First-principles data

LDA predicts that ZnMg$_{7}$Se$_{6}$Te$_{2}$ (space group Amm2) has an electron band mass of 0.17 mₑ.
r2SCAN gives Si$_{5}$C$_{4}$Ge (space group P3m1) (at 16 GPa) a density of states within about 0.2 eV of the Fermi energy of 0.147 states/eV per atom.
RPBE gives SnSi$_{3}$O$_{8}$ (space group C2) an electron band mass of 0.81 mₑ.
PBEsol gives Sr3Ru2S7 (space group C2/m) (at 1 GPa) a unit-cell parameter a of 6.147 Å, a cell length b of 6.281 Å, a lattice constant c of 13.07 Å, a volumetric mass density of 4.652 g/cm^3 and a mean nearest-neighbour (NN) spacing of 2.476 Å.
PBE gives ZnPtMg$_{2}$ (space group P4/mmm) (on the lattice of Li2PtZn) a theoretical E$_{gap}$ of 0.00 eV.
PBEsol gives NbTaO$_{5}$ (space group P2/m) (-0.75% uniaxial strain along [010]) a longest O–neighbour distance in the first coordination sphere of 1.919 Å and an average transverse strain of -0.234 %.
MACE-MPA-0+D3(BJ) (machine-learned potential) gives Zr$_{3}$HfO$_{8}$ (space group P-4m2) (+1.5% biaxial strain in the (001) plane) a strain-induced change in total energy of 8.463 meV per atom and an average in-plane normal stress (+ tensile, − compressive) of 7.751 GPa.
PBE0@PBE gives BiNa$_{2}$SbO$_{6}$ (space group R3) (+0.5% biaxial strain in the (0001) plane) a theoretical E$_{gap}$ of 3.82 eV.